Calculated properties

* TaTi₂Ni₆Al₃ in Immm, no. 71: EAM (force field) atomic volume 13.9 Å^3/atom
* Al₅C₃N in P6₃mc, no. 186, +0.5% uniaxial strain parallel to [112̄0]: HISS calculated minimum direct energy gap 2.911 eV
* KIn₂ClBr₂ in I4/mmm, no. 139: DFT (PBEsol) total (electronic + ionic) dielectric constant 23.2
* PtI₂Br₂ in P2/m, no. 10: DFT-LDA bulk elastic modulus 35 GPa
* Ir₂NiGa in P4/mmm, no. 123: HSE06 hybrid DFT E_f -0.26 eV atom⁻¹
* LuZnSn₂ in P4/nmm, no. 129: SevenNet-0 (machine-learned potential) (remark: without LO-TO splitting) maximum zone-center phonon frequency (no LO-TO splitting) 137 cm^-1
* BaAg₂HfSe₃S in P1, no. 1: DFT (PBEsol) (remark: doubtful: the cells may differ in a second way, such as a distortion that only some of them made, so their differences needn't come from the stated change) directional harmonic mean hole mass ⟨1/mh*⟩⁻¹ 0.425 m_e, alloy formation enthalpy from the I222 parent compounds BaAg₂HfSe₄ and BaAg₂HfS₄ -2.279 meV/atom
* zinc selenide in P3m1, no. 156, (0001)-plane biaxial strain: +1%: DFT-LDA calculated minimum direct energy gap 0.982 eV [observed: unstrained ZnSe (cubic, F-43m): band gap 2.67 eV (300 K)]
* α-tin, (001)-plane biaxial strain: +1.5%: HSE06 hybrid DFT (remark: doubtful) calculated bandgap energy 0.25 eV [observed: unstrained Sn (α, Fd-3m): band gap 0.0 eV (300 K)]
* Al₂SnGeSe₃S in Cm, no. 8: HISS (remark: doubtful: the cell and its end members may not have kept one structure) alloy formation enthalpy from the Fmm2 parent compounds Al₂Sn₂Se₃S and Al₂Ge₂Se₃S -7.592 meV/atom
* K₂CaPbO₄ in P2/m, no. 10: HISS+SOC average electron effective mass 0.39 m_e
* CoAu₂CuSn₂ in Immm, no. 71, -1.5% uniaxial strain parallel to [100]: DFT (PBEsol) (remark: not the ground state) wavenumber of the lowest-lying optical phonon at the Brillouin zone centre (negative if imaginary) 50.18 cm^-1
* Cu₂MgSiTe₄ in I4̄2m, no. 121: DFT (PBEsol) (remark: doubtful) average electron effective mass 0.10 m_e
* TaTiNb₄Si₄ in P4/m, no. 83: HSE06 hybrid DFT wavenumber of the lowest-lying optical phonon at the Brillouin zone centre (negative if imaginary) 102.6 cm^-1
* Ag₃CuIn₂ in Pm, no. 6, applied [001]–[010] shear of +1.5%: HISS average DOS within approximately ±0.2 eV of the Fermi level 0.218 states/eV per atom, elastic strain energy 0.503 meV/atom, shearing stress 0.533 GPa
* Ru₃Co₂Al₅ in P2/m, no. 10: r2SCAN meta-GGA average distance from the Co site to its 14 nearest neighbors 2.685 Å
* PdNb₂Se₆ in C2/m, no. 12: rVV10 (remark: without LO-TO splitting) maximum zone-center phonon frequency (no LO-TO splitting) 273 cm^-1
* Pb₂Cd₂S₃Te in Pm, no. 6: DFT (PBEsol) (remark: doubtful) average electronic part of the relative permittivity 9.390, static refractive index n(0) averaged over directions 3.064
* KBrCl₂ in R3̄m, no. 166: TASK average electron effective mass 2.37 m_e
* MgGeAs2 in I-42d: r2SCAN meta-GGA E_f -0.37 eV atom⁻¹
* Al₃PAs₂ in P3m1, no. 156, (0001)-plane biaxial strain: +0.8%: DFT (PBEsol) calculated minimum direct energy gap 2.000 eV
* ScAgSn₂ in P4/mmm, no. 123: DFT (PBEsol) single-crystal elastic constant C33 127.7 GPa, single-crystal elastic constant C44 22.27 GPa, isotropically averaged Drude plasma energy 5.448 eV, basal-plane Drude plasma energy ħω_p 5.100 eV, intraband plasma energy for polarisation parallel to the c axis 6.085 eV, direction-averaged ρλ 12.24 10⁻¹⁶ Ω m²
* AlLaAgIn in F-43m: DFT-LDA Hill shear modulus 2.76 GPa, Young's modulus (Voigt–Reuss–Hill average) 8.18 GPa, single-crystal elastic constant C11 89.61 GPa, single-crystal elastic constant C12 67.36 GPa, single-crystal elastic constant C44 0.48 GPa, Poisson's ratio (Hill) 0.482
* LuZnPO in R-3m, -0.8% uniaxial strain along [1-100]: HSE06 hybrid DFT calculated minimum direct energy gap 1.766 eV